Calculated properties

Compound & Space group & System & Method & Result \\
\hline
SnB2O3F2 & P31m & - & HSE06+BSE & binding energy of the lowest direct exciton 0.769 eV; energy of the lowest bright exciton 5.133 eV; refractive index at 589 nm with excitons 1.939 \\
dolomite-type MgCdC2O6 & R-3 & -4.5% uniaxial strain along [11-20], other dimensions held & HSE06+BSE & binding energy of the lowest direct exciton 2.092 eV; energy of the lowest bright exciton 5.778 eV; refractive index at 589 nm with excitons 1.808 \\
SrBi2TiO6 & R3 & at 12 GPa & HSE06+BSE & binding energy of the lowest direct exciton 0.351 eV; energy of the lowest bright exciton 3.604 eV; refractive index at 589 nm with excitons 2.725 \\
SiCl4 & I-43m & at 1 gigapascals & HSE06+BSE & binding energy of the lowest direct exciton 2.520 eV; energy of the lowest bright exciton 5.880 eV; onset of strong absorption (10 per μm) 5.717 eV; reflectance at 589 nm 6.981 %; refractive index at 589 nm 1.718 \\